First-principles data

Q: What does ωB97M-V//r²SCAN+rVV10 give for AlMe adsorbed on hydroxylated α-Al2O3(0001), with 15.3 bridging OH per nm² (coverage 0.73 per nm², intact) (remark: not checked against measurements; at best metastable, as a reacted form is lower in r2SCAN+rVV10; a bond of the surface opens)?
A: The adsorption energy (negative if bound) is -0.78 eV.

Q: What does RPBE-D3//r²SCAN+rVV10 give for dicobalt hexacarbonyl tert-butylacetylene adsorbed on amorphous SiO2 with 4.1 Si-CH3 per nm² (coverage 0.69 per nm², intact) (remark: not checked against measurements; one small patch, and a learned potential made the glass)?
A: The adsorption energy (negative if bound) is -0.75 eV.

Q: What does r²SCAN+rVV10 give for atomic Cl adsorbed on hydroxylated monoclinic ZrO2(001), with 7.5 bridging OH per nm² (coverage 0.93 per nm²) (remark: not checked against measurements)?
A: The adsorption energy (negative if bound) is -1.34 eV and the adsorption energy (against half a free Cl2 molecule) is -0.03 eV.

Task: estimate the r²SCAN+rVV10//rev-vdW-DF2 result for Mo(CO)6 adsorbed on the Cl-precovered (2.4 nm⁻²), Si-terminated (112) surface of tetragonal MoSi2 (1.65 nm² cell) (remark: the same calculation in rev-vdW-DF2 missed its lab check on clean surfaces).
Answer: adsorption energy (negative if bound) -0.61 eV

Q: What does rev-vdW-DF2 give for SiH2Cl2 on 1 ML fcc-site H preadsorbed on Ru(0001) (coverage 0.99 per nm², intact) (remark: not checked against measurements)?
A: The adsorption energy (negative if bound) is -0.32 eV.

Q: What does r²SCAN+rVV10 give for SiMe4 adsorbed on chlorinated monoclinic HfO2(-111), with 2.3 terminal Cl and 6.9 bridging Cl per nm² (coverage 0.76 per nm², intact) (remark: not checked against measurements)?
A: The adsorption energy (negative if bound) is -0.36 eV.

Q: What does vdW-DF2 give for adsorbed SiHCl3 on the NH-terminated TiN(111) surface, with NH groups occupying all of the next N positions (coverage 1.08 per nm², intact) (remark: not checked against measurements; an idealized termination)?
A: The adsorption energy (negative if bound) is -0.38 eV.

Task: estimate the r²SCAN+rVV10//rev-vdW-DF2 result for CH2CHCCH on the (211) surface of rhodium (remark: the same calculation in rev-vdW-DF2 missed its lab check; the slab's lower magnetic state isn't used).
Answer: adsorption energy (negative if bound) -4.40 eV and formation energy (against CH4(g) and H2(g)) 3.23 eV

Task: estimate the rev-vdW-DF2//r²SCAN+rVV10 result for HfCl4 adsorbed on fluorinated rutile TiO2(110) with 5.2 terminal and 5.2 bridging F per nm² (coverage 0.87 per nm², intact) (remark: not checked against measurements; depends on the slab's thickness; the surface is metastable, as it has a lower form).
Answer: adsorption energy (negative if bound) -0.42 eV

Task: estimate the HSE06-D3//r²SCAN+rVV10 result for AlCl3 on an unpassivated Si0.5Ge0.5(100) film surface, buckled dimers, primitive (2×2) reconstruction (coverage 0.82 per nm², intact) (remark: the same calculation in r2SCAN+rVV10 missed its lab check; one random arrangement of the alloy; counts from the monomer, though the vapour can be largely dimers).
Answer: adsorption energy (negative if bound) -2.22 eV

Task: estimate the RPBE-D3//r²SCAN+rVV10 result for atomic Cl adsorbed on β-Si3N4(0001) with 6.0 Si-H and 6.0 NH per nm² (coverage 0.67 per nm²) (remark: not checked against measurements; the gap nearly closes, so it's sensitive to the cell and method).
Answer: adsorption energy (negative if bound) -1.33 eV and adsorption energy (against half a free Cl2 molecule) -0.04 eV

Q: What does ωB97M-V//r²SCAN+rVV10 give for SiH3(NiPr2) adsorbed on silicon (100)-(2×1) terminated with one F per dimer atom (coverage 0.85 per nm², intact) (remark: not checked against measurements; at best metastable, as a reacted form is lower in r2SCAN+rVV10)?
A: The adsorption energy (negative if bound) is -0.62 eV.

Task: estimate the r²SCAN+rVV10 result for MeNH2 adsorbed on Ir(111), with a quarter layer of O in fcc hollows (2×2) (coverage 0.98 per nm², intact) (remark: not checked against measurements).
Answer: adsorption energy (negative if bound) -1.92 eV

Q: What does optB88-vdW//rev-vdW-DF2 give for C2H4 adsorbed on O-precovered Mo(110) with 8.0 O atoms per nm² (1.12 nm² cell) (remark: the same calculation in rev-vdW-DF2 missed its lab check on clean surfaces)?
A: The adsorption energy (negative if bound) is -1.16 eV and the change in adsorption energy from the clean surface (positive if weaker) is 0.50 eV.

Task: estimate the vdW-DF2 result for HCl adsorbed on bare Ni(111) (coverage 1.20 per nm², intact) (remark: the same calculation in r2SCAN+rVV10 missed its lab check; at best metastable, as a reacted form is lower in r2SCAN+rVV10).
Answer: adsorption energy (negative if bound) -0.18 eV

Q: What does r²SCAN+rVV10 give for SiMe3Cl adsorbed on bare cubic TaN(100), distorted (coverage 0.65 per nm², intact) (remark: this method missed its lab check; the thin slab distorts; the surface is metastable, as it has a lower form; at best metastable, as a reacted form is lower in r2SCAN+rVV10)?
A: The adsorption energy (negative if bound) is -0.83 eV.

Task: estimate the RPBE-D3//r²SCAN+rVV10 result for EtOH adsorbed on a free monolayer of MoS2 (coverage 0.72 per nm², intact) (remark: not checked against measurements).
Answer: adsorption energy (negative if bound) -0.30 eV

Task: estimate the r²SCAN+rVV10//rev-vdW-DF2 result for atomic Cl adsorbed on Al/Sc-terminated Al3Sc(111) (remark: the same calculation in rev-vdW-DF2 missed its lab check).
Answer: adsorption energy (negative if bound) -4.07 eV and formation energy (against HCl(g) and H2(g)) -1.80 eV

Q: What does rev-vdW-DF2 give for the Si-terminated C49-TiSi2(021) slab (cell edges a < c < b) with adsorbed SiBr3Cl (remark: this method missed its lab check)?
A: The adsorption energy (negative if bound) is -0.44 eV and the formation energy (against HCl(g), SiH4(g), HBr(g) and H2(g)) is -3.46 eV.

Task: estimate the RPBE result for H2 adsorbate on the clean (0001) surface of cobalt (coverage 1.19 per nm², intact) (remark: the same calculation in r2SCAN+rVV10 missed its lab check; partly dissociated, with a bond stretched by over 18%; at best metastable, as a reacted form is lower in r2SCAN+rVV10).
Answer: adsorption energy (negative if bound) -0.04 eV

Task: estimate the r²SCAN+rVV10//rev-vdW-DF2 result for NHNH adsorbed on Cu(111) (remark: the same calculation in rev-vdW-DF2 missed its lab check).
Answer: adsorption energy (negative if bound) -1.34 eV and formation energy (against NH3(g) and H2(g)) 2.24 eV

Task: estimate the vdW-DF2 result for CoCp2 adsorbed on bare Ti(0001) (coverage 0.84 per nm², intact) (remark: the same calculation in r2SCAN+rVV10 missed its lab check; partly dissociated, with a bond stretched by over 18%).
Answer: adsorption energy (negative if bound) -3.72 eV